{"formula": "AlAu2In", "sg": "P4/mmm", "xc": "HISS+SOC", "density of states within about 0.2 eV of the Fermi energy [states/eV per atom]": 0.333, "average Fermi velocity [10⁵ m/s]": 10.72}